Computed values

According to GGA-PBE, CoNiAs2 (P-3m1) (remark: doubtful) has an energy of formation of -0.3 eV/atom. At the GGA-PBE level, ordered Sc0.25In0.25Al0.5N (Pm, monoclinic) shows a lattice constant a of 5.439 Å, a lattice constant b of 3.322 Å and a lattice constant c of 5.706 Å. At the GGA-PBEsol level, ordered Si0.5Ge0.5O2 (100) (P2_1, monoclinic) (thickness t = 4.4 Å) shows a distance between the film's outermost nuclei of 2.337 Å and a shortest distance between two atoms of 1.615 Å. According to DFT-LDA, a neutral B-on-As antisite in cristobalite-type BAsO4 (I-4) (30-atom cell) has a net spin moment of the cell of 2 μB and a largest spin moment on one atom of 0.415 μB. According to DFT-LDA, a (101) film of TiSb2 (about 11 Å thick, with Pb for the outermost Sb) has a work function of 4.2 eV. According to MACE-MPA-0 (machine-learned potential), YLuTaNbO8 (P2, monoclinic) has a bulk modulus of 126 GPa. At the PET-OMat-S+D3(BJ) (machine-learned potential) level, a phosphorus dopant on a sulfur site (P_S) (site 3 of 3) in ordered W0.5Mo0.5S1.5Te0.5 (P3m1, trigonal) (1 out of 12) shows a substitution energy of 1.3 eV. At the MACE-MPA-0 (machine-learned potential) level, CuSnO2 (P4mm, tetragonal) (remark: doubtful: it includes the strain energy of another functional's geometry) shows an energy of formation of -0.9 eV/atom. According to r2SCAN meta-GGA, a cadmium dopant on a magnesium site (Cd_Mg) (site 3 of 3) in LiMg7 (P-6m2, hexagonal) (+0.5% biaxial strain in the (0001) plane, 1/21 doping) has a density of states within about 0.4 eV of the Fermi level of 0.339 states/eV per atom. According to HSE06@PBE, ordered Sn0.5Ge0.5O2 (001) (I4_1/a, tetragonal) (thickness t = 5.5 Å) has a theoretical band gap of 2.8 eV. At the GGA-PBE level, a silver dopant on a ruthenium site (Ag_Ru) in RuAl2 (I4/mmm, tetragonal) (-0.5% biaxial strain in the (001) plane, 1/9 doping) (remark: doubtful) shows a net spin moment of the cell of 0.000 μB and a largest spin moment on one atom of 0.000 μB. At the GGA-PBEsol level, an indium dopant on a lead site (In_Pb) (next to 6 Se) in ordered PbSe0.75S0.25 (Pm-3m, cubic) (1 out of 16) (remark: doubtful) shows a net spin moment of the cell of 0.399 μB and a largest spin moment on one atom of 0.064 μB.